Computed values

| Compound | Symmetry | Case | Theory | Remark | Result |
|---|---|---|---|---|---|
| intermetallic HfNbMnCo | #216 | - | hybrid DFT (HSE06) | - | theoretical bandgap energy 0.00 eV |
| calcium aluminum silicide (CaAlSi) | #109 | - | BEEF-vdW | doubtful: it includes the strain energy of another functional's geometry | enthalpy of formation -0.35 eV/atom |
| mercury zinc telluride (HgZn4Te5) | #44 | - | hybrid DFT (HSE06) | - | V/N 30.2 Å^3/atom |
| titanium ruthenium nickel silicide (Ti4RuNi3Si4) | #6 | Bi_Si center (site 4 of 4), 1 out of 8 | DFT (r2SCAN) | - | energy of substitution 2.53 eV |
| zirconium tin sulfide (ZrSnS4) | #74 | (110) surface, 7.7 Å thick layer | optB88-vdW | - | surface energy γ 0.55 J/m² |
| ScCr2AlO6 | R3 | neutral Li interstitial, 40-atom cell | DFT-PBEsol | - | theoretical widest gap in the density of states around E_F 0.619 eV; theoretical E_gap (HOMO-LUMO) 0.034 eV |
| GdAuCu4 | F-43m | neutral Cu-on-Au antisite, 24-atom cell, from the pure elements | DFT-PBEsol | - | formation energy E_f 1.06 eV |
| YScInN3 | P4/nmm | - | DFT (r2SCAN) | - | V/N 13.0 Å^3/atom |
| Pd8As2P | #12 | - | PET-MAD-S 1.6 (machine-learned potential) | - | V/N 15.1 Å^3/atom |
| Li8TeS3 | Pm-3m | - | DFT-PBEsol | - | V/N 16.8 Å^3/atom |
| strontium tin oxide (Sr2SnO4) | #70 | - | MACE-MPA-0 (machine-learned potential) | - | modulus of rigidity (Hill average) 28.27 GPa; aggregate Young's modulus Y (VRH) 74.80 GPa; ν_VRH 0.323; polycrystalline longitudinal sound velocity 4.803 km s⁻¹; polycrystalline transverse sound velocity 2.456 km s⁻¹; elastic Debye temperature θ_D 311.9 K |
| Ge3Si2 | #141 | (001) surface, hydrogen-terminated film, 20.9 Å thick | DFT (r2SCAN) | - | E_vac − E_VBM 4.66 eV |
| intermetallic Ca3ZnAl3Sn2 | #189 | (10-10) surface, 6.3 Å thick layer | DFT (LDA) | - | work function 3.56 eV |
| L21 AlCo2Nb | - | neutral Nb_Co center, periodic cell with 32 atoms | hybrid DFT (HSE06) | - | near-Fermi-level density of states (DOS, window half-width ≈ 0.4 eV) 0.214 states/eV per atom; total spin magnetic moment of the cell 12 Bohr magnetons; maximum local spin moment 1.430 Bohr magnetons |
| calcium nitride (Ca3N2) | #164 | (11-20) surface, 7.7 Å thick layer | DFT-PBEsol | - | E_vac − E_VBM 2.83 eV |
| tin platinum selenide (SnPt3Se8) | #164 | In_Pt center (site 1 of 2), 1 out of 9 | DFT (r2SCAN) | doubtful: it includes the strain energy of another functional's geometry | energy of substitution -0.08 eV |